DFT results

- NbPt<sub>3</sub>, (100)-oriented film, thickness ≈ 9 Å, Pd substituted for the outermost Pt: HSE06 hybrid DFT theoretical band gap 0.00 eV
- tetragonal Pt<sub>5</sub>PdZn<sub>4</sub> (P4/mmm, No. 123), (110) face, slab thickness = 7.9 Å: HSE06 hybrid DFT theoretical band gap 0.00 eV
- double perovskite Ca<sub>2</sub>MgWO<sub>6</sub>, (010) face, slab thickness = 8.3 Å: HISS+SOC theoretical band gap 4.12 eV
- tetragonal ordered MgS<sub>0.5</sub>Se<sub>0.5</sub> (I-42d, No. 122), (110) face, slab thickness = 6.1 Å: HISS theoretical band gap 4.17 eV
- monoclinic FeRuP<sub>2</sub> (C2, No. 5): r2SCAN meta-GGA theoretical band gap 0.00 eV
- tetragonal ScRh<sub>2</sub>Si<sub>2</sub> (I4/mmm, No. 139), (100) face, slab thickness = 5.9 Å: BLYP theoretical band gap 0.00 eV
- orthorhombic Bi<sub>2</sub>MoO<sub>6</sub> (Aea2, No. 41): HSEsol theoretical band gap 3.05 eV [lab value: Bi2MoO6 (Pca21): band gap 2.7 eV (approximate value)]
- Rb3RhCl2F4 (C2/m): HSE06 hybrid DFT theoretical band gap 3.85 eV
- Ag7Cu2 (P-1), (100) surface, 14.4 Å film: HSE06 hybrid DFT theoretical band gap 0.00 eV
- tetragonal Pd<sub>4</sub>As (P-42<sub>1</sub>c, No. 114): HSEsol theoretical band gap 0.00 eV
- V2WPd12 (I4/m): r2SCAN meta-GGA theoretical band gap 0.00 eV
- tetragonal CrNi<sub>2</sub>Rh (P4/mmm, No. 123): OFR2 theoretical band gap 0.00 eV
- hexagonal La<sub>3</sub>RuIn (P6<sub>3</sub>/mmc, No. 194), (10-10) face, slab thickness = 6.5 Å: HSE06 hybrid DFT theoretical band gap 0.00 eV
- LiAl4InS4Se4 (P-42m): HSE06 hybrid DFT theoretical band gap 2.96 eV
- orthorhombic Ir<sub>6</sub>CoGa<sub>5</sub> (Immm, No. 71), (001) face, slab thickness = 19.1 Å: r2SCAN meta-GGA theoretical band gap 0.00 eV
- rhombohedral MoSiC<sub>2</sub> (R3m, No. 160): DFT-LDA theoretical band gap 0.00 eV
- monoclinic Rb<sub>4</sub>Au<sub>2</sub>O (C2/m, No. 12), (010) face, slab thickness = 4.3 Å: DFT (PBEsol) theoretical band gap 1.40 eV
- monoclinic TlInF<sub>3</sub> (C2/m, No. 12): DFT-LDA theoretical band gap 1.83 eV
- hexagonal SrCuBi (P-6m2, No. 187), (11-20) face, slab thickness = 13.6 Å: HSE06 hybrid DFT (remark: doubtful) theoretical band gap 0.31 eV
- Ca6O5F (C2/m), (010) surface, 15.2 Å film: r2SCAN+D3(BJ) theoretical band gap 0.00 eV
- hexagonal Mg<sub>2</sub>Ga (P6<sub>3</sub>/mmc, No. 194): vdW-DF2 theoretical band gap 0.00 eV
- HfZrAuAg (P4mm), (110) surface, 12.2 Å film: HSE06 hybrid DFT theoretical band gap 0.00 eV
- rhombohedral Na<sub>3</sub>LaCl<sub>6</sub> (R-3, No. 148), (11-20) face, slab thickness = 7.0 Å: HISS theoretical band gap 6.87 eV
- Ga2AsBi (I-42d), (110) surface, 10.6 Å film: DFT (PBEsol) theoretical band gap 0.40 eV
- tetragonal Cr<sub>2</sub>Fe<sub>5</sub> (I4/mmm, No. 139), (001) face, slab thickness = 9.6 Å: DFT (PBEsol) theoretical band gap 0.00 eV
- monoclinic In<sub>3</sub>AsSb<sub>2</sub> (C2/m, No. 12): optB88-vdW theoretical band gap 0.00 eV
- cubic Rh<sub>2</sub>CoAl (Fm-3m, No. 225): r2SCAN meta-GGA theoretical band gap 0.00 eV
- tetragonal HfTiAuCu (P4mm, No. 99), (110) face, slab thickness = 6.9 Å: HISS theoretical band gap 0.00 eV
- tetragonal RhCo (I4<sub>1</sub>/amd, No. 141): HSE06 hybrid DFT theoretical band gap 0.00 eV
- tetragonal ZrTa<sub>2</sub>Nb<sub>3</sub> (P4/mmm, No. 123): HSE06 hybrid DFT theoretical band gap 0.00 eV
- cubic LiScPdSn (F-43m, No. 216), (110) face, slab thickness = 6.8 Å: HISS+SOC theoretical band gap 0.00 eV
- monoclinic ordered Al<sub>1.5</sub>Ga<sub>0.5</sub>Se<sub>3</sub> (Cm, No. 8): HSE06 hybrid DFT theoretical band gap 2.97 eV